DFT results

| compound | symmetry | functional | remark | net magnetic moment μ [μB per atom] |
|---|---|---|---|---|
| Ta2Ru6B | Fm-3m, #225 | DFT-r2SCAN | - | 0.0 |
| Zr5Ge2Sb2 | Cmce | r2SCAN+rVV10 | - | 0.0 |
| CsPt2Te3 | R-3m | r2SCAN+rVV10 | - | 0.0 |
| Zr2MnFe3 | R-3m, #166 | DFT-r2SCAN | - | 1.2 |
| Pb2YSbO6 | Fm-3m, #225 | DFT-r2SCAN | - | 0.0 |
| LiLuW2O8 | P2/c, #13 | r2SCAN+rVV10 | - | 0.0 |
| SrNi3S3 | P63/m, #176 | r2SCAN+rVV10 | the magnetic order is undecided | 0.0 |
| Al4GeO8 | C2/m, #12 | PBE0 | - | 0.0 |
| Cs2HfF6 | P-3m1 | r2SCAN0 | - | 0.0 |
| MgInGaO4 | P4122 | r2SCANh | - | 0.0 |
| Nb3AsTe3 | P63/m, #176 | r2SCAN+rVV10 | - | 0.0 |
| Cu2SnTeS2 | Imm2, #44 | DFT-r2SCAN | - | 0.0 |